## Ni3Pd3FeMn (P-4m2, tetragonal)
revTPSS results
near-Fermi-level density of states (DOS, window half-width ≈ 0.2 eV): 0.600 states/eV per atom
spin polarization P close to the Fermi level: -41.00 %
maximum site-projected spin moment: 3.721 μ_B

## LaPt2Si2 (P4/nmm)
optB88-vdW+U results
near-Fermi-level density of states (DOS, window half-width ≈ 0.2 eV): 0.519 states/eV per atom

## ordered In0.8Ga0.2Sb (R3m, rhombohedral), under an applied pressure of 6 GPa
DFT-LDA results
remark: doubtful
near-Fermi-level density of states (DOS, window half-width ≈ 0.2 eV): 0.019 states/eV per atom

## NiPt2Fe (P4/mmm, tetragonal), uniaxially strained by +2% along [001]
DFT (PBE) results
near-Fermi-level density of states (DOS, window half-width ≈ 0.2 eV): 0.770 states/eV per atom
Fermi-surface average of vF: 3.718 10⁵ m/s
spin polarization P close to the Fermi level: -53.33 %
maximum site-projected spin moment: 3.126 μ_B

## SiC (P-6m2)
GFN1-xTB (tight binding) results
near-Fermi-level density of states (DOS, window half-width ≈ 0.2 eV): 0.402 states/eV per atom
Fermi-surface average of vF: 5.712 10⁵ m/s
total energy per atom referenced to the wurtzite (B4) structure: 1331 meV/atom

## SnZnSe2 (P-6m2, hexagonal), in the ZnSnS2 lattice
rev-vdW-DF2 results
near-Fermi-level density of states (DOS, window half-width ≈ 0.2 eV): 0.275 states/eV per atom

## Pb2Ir2O5 (P4/mmm)
DFT (PBEsol) results
near-Fermi-level density of states (DOS, window half-width ≈ 0.2 eV): 0.605 states/eV per atom
spin polarization P close to the Fermi level: -18.72 %
maximum site-projected spin moment: 0.507 μ_B

## ordered Hf0.5Zr0.5N (P-6m2, hexagonal)
DFT (PBE) results
near-Fermi-level density of states (DOS, window half-width ≈ 0.2 eV): 0.269 states/eV per atom
Fermi-surface average of vF: 4.644 10⁵ m/s

## Al3Cu (R-3m, rhombohedral), biaxial ε∥ = +1.5%, (11-20) plane
DFT (PBEsol) results
near-Fermi-level density of states (DOS, window half-width ≈ 0.2 eV): 0.358 states/eV per atom
Fermi-surface average of vF: 10.24 10⁵ m/s
E_strain: 2.586 meV/atom
⟨σ∥⟩ (tension positive): 2.404 GPa

## WPF (P-6m2, hexagonal)
DFT-LDA results
near-Fermi-level density of states (DOS, window half-width ≈ 0.2 eV): 0.943 states/eV per atom

## ReMoSe4 (P-6m2, hexagonal), under an applied pressure of 3 GPa
PBE+rVV10L results
near-Fermi-level density of states (DOS, window half-width ≈ 0.2 eV): 0.488 states/eV per atom

## Ni2SrGe2 (I4/mmm, tetragonal), under an applied pressure of 9 GPa
AM05 results
near-Fermi-level density of states (DOS, window half-width ≈ 0.2 eV): 0.655 states/eV per atom